RPBE//rev-vdW-DF2 gives the reaction SiH3Cl* → SiH2Cl* + H* on Si-terminated PtSi(011) (axes b < a < c) precovered with 15.8 Si per nm² (1.58 nm² cell) (remark: the search may have missed a lower arrangement of the layer) an apparent activation energy relative to the gas-phase reactant of 0.77 eV.